Calculated properties

Compound  Case  Theory  Remark  Harmonic vibrational frequency [cm⁻¹]
α-cristobalite SiO2(101) with 4.9 single silanols per nm²  band of the scissor of NH2 bonded to N (one mode per cell) at the reacting site after the step O-MoCl4* + N2H4 → O-MoCl3(NHNH2)* + HCl (earlier: MoCl5 binds at O-H and loses Cl as HCl), 1.6 nm² cell  PBEsol  such values missed their lab check in r2SCAN+rVV10; the product may have lower forms  1591